Computed values

* Ru2Al3 (I4/mmm), Br trapped at a vacancy of Ru, Br next to 4 Ru and 5 Al, one Al atom moved from its own site to a site of Ru, including the vacancy's formation, Br taken from HBr with release of H2, removed Ru referred to the pure element: r2SCAN (remark: not checked against measurements) solution energy (without zero-point energy) 4.98 eV, solution energy (with zero-point energy) 5.00 eV
* the reaction ScI3* + Si* → ScI2* + SiI* on Sc/Si-terminated ScSi(010) (axes c < a < b): harmonic transition-state theory on optB88-vdW//rev-vdW-DF2 (remark: the same calculation in rev-vdW-DF2 missed its lab check on barriers; no saddle, and the path may rise further) log10 of the forward rate constant in s⁻¹ (200 °C, per site at unit coverages) -6.1, log10 of the forward rate constant in s⁻¹ (300 °C, per site at unit coverages) -2.9, log10 of the forward rate constant in s⁻¹ (400 °C, per site at unit coverages) -0.6, log10 of the backward rate constant in s⁻¹ (300 °C, per site at unit coverages) 9.6
* SiMe2(NMe2)2 adsorbed on bare monoclinic HfO2(001), coverage 0.95 per nm², intact: RPBE-D3//r2SCAN+rVV10 (remark: not checked against measurements; the surface is metastable, as it has a lower form; a bond of the surface opens) adsorption energy (negative if bound) -1.62 eV
* one P atom on free-standing monolayer h-BN with a single B vacancy whose 3 rim atoms are replaced by O, at the transition state for passing through: r2SCAN+rVV10 (remark: bonds of the sheet break open) harmonic wavenumber of the guest with the sheet held still (highest mode) 526 cm-1, harmonic wavenumber of the guest with the sheet held still (2nd highest mode) 423 cm-1, harmonic wavenumber of the guest with the sheet held still (3rd highest mode) 223 cm-1